Simulation summary

Formula, Space group, Case, Functional, Remark, Result
V3MoB4, #6, -, PBEsol, -, density of states within about 0.4 eV of the Fermi level 0.381 states/eV per atom; shear modulus (Hill average) 234.5 GPa; Young's modulus (Hill average) 558.0 GPa; highest zone-centre vibration of the computed cell 764.3 cm⁻¹; energy of mixing from VB and MoB in the Pnma structure -15.32 meV/atom; Poisson's ratio (Hill average) 0.190
BaLa2Se3, #164, "(10-10) face, film 11.3 angstroms in thickness", HSE06, -, calculated band gap 0.00 eV
HfNi6Ga6, #12, -, HSE06, -, density of states within about 0.4 eV of the Fermi level 0.422 states/eV per atom
Ta2Mn3Au, #194, -, AM05, doubtful: it includes the strain energy of another functional's geometry, formation energy -0.14 eV per atom
Tl2Cu2HfSe4, #12, "neutral Vac_Tl center, 27-atom host supercell, chemical potentials taken from the elemental phases", PBEsol, -, formation energy 0.46 eV
Ba4MnCuSi6, #42, -, LDA, not the ground state; doubtful: it includes the strain energy of another functional's geometry, formation energy -0.32 eV per atom
Ru2PdNi3GeSi2, #38, -, OFR2, -, calculated band gap 0.00 eV
BeCu2Cl4, #121, "neutral Vac_Be center, 35 atoms per supercell", r2SCAN, -, mean outward shift of the defect site's first shell of neighbours 0.131 Å; largest shift of a host atom 0.214 Å
Ni2InSn3, Pn-3m, -, r2SCAN, -, density 8.221 g/cm³; mean distance to the nearest neighbour 2.682 Å; lattice constant a 6.194 Å; mean distance from Sn to its 4 nearest neighbours 2.682 Å; mean distance from In to its 4 nearest neighbours 2.682 Å
Cu2Ga2SeTe3, #5, "Hg_Ga center, substituted fraction x = 1/8", HSE06, -, substitution energy 1.30 eV
Cs3HSe2O8, C2/m, "P substituting for O (site 2 of 3), 3.12% P", WC, -, net spin moment of the cell 1 μB; largest spin moment on one atom 0.767 μB
Ba2Pt3PdGa4, #21, "Sn_Ga center (site 2 of 3), substituted fraction x = 1/12", PBEsol, -, substitution energy 0.06 eV